We ran DFT-HSE06 on TaPd2Al in P4/mmm (-1% biaxial strain in the (001) plane) and found that its volume is 14.9 Å³/atom. When Pt3SSe2Te3 in P3m1 is calculated with rVV10, the bulk modulus is 54 GPa.